Calculated properties

BPO4 (space group P-43n), gap: G0W0, wavelength: 157, thickness: 500; r2SCAN with independent particles and G0W0's gap, at 157 nm; index of refraction at λ = 157 nm (if hν is below the direct bandgap) 1.54; Δn at 157 nm (for hν < direct E_g) 0.000